First-principles data

1. Mn2CoSn (F-43m, cubic), ε_biax = +2% in the (111) plane, all other strains zero: PBEsol+DMFT theoretical band gap 0.0 eV